Computed values

Compound  Space group  System  Functional  Remark  Result
alpha-terbium sesquisulfide  -  Y-on-Tb substitution, site 4c at 0.01 0.25 0.19, in the growth that favours it most  r2SCAN with HSE06 band edges  -  E_f(q = +2, EF = E_VBM) 0.59 eV; E_f(q = 0, EF = E_VBM) -0.01 eV
BeCdS₂  Pna2₁  Li-on-Cd substitution  r2SCAN with HSE06 band edges  further charges may be stable  ZPL energy for electron capture by the 0 charge state 3.14 eV; structural relaxation energy after a defect of charge 0 captures an electron 0.51 eV; average phonon energy for electron capture in charge state 0 44 meV; Huang–Rhys factor S (lower bound, electron capture, q = 0) 11.6; classical energy barrier to non-radiative electron capture by the defect in charge state 0 3.42 eV; emission peak energy for radiative electron capture in charge state 0 2.63 eV